Computed values

wurtzite gallium nitride (space group No. 186), In–Fe defect pair (InGa–FeGa), charge +1, spin 2, about Cs symmetry, nucleus: Ga with 4 N at 1.93 to 1.99 Å, 3.16 Å from the atom with the most spin, mean of 2 alike / r²SCAN on HSE06 geometries (remark: the isotropic part lacks core polarization; in a test radical the isotropic part was over 25% off the all-electron value) / ⁶⁹Ga isotropic hyperfine coupling: 13.7 MHz / axial hyperfine coupling constant b of ⁶⁹Ga (with A∥ = a + 2b): 1.06 MHz
gas-phase ligand exchange Rh(acac)(cod) + SiH(CH3)3 → RhH(cod) + Si(CH3)3(OC(CH3)(CHC(CH3)(O))), acac: acetylacetonate, cod: 1,5-cyclooctadiene / PBE0-D3(BJ)//ωB97X-D3(BJ) (remark: not checked against measurements; the saddle lies below the separated products) / singlet TS enthalpy relative to isolated reactants (T = 298 K): 90.0 kJ mol⁻¹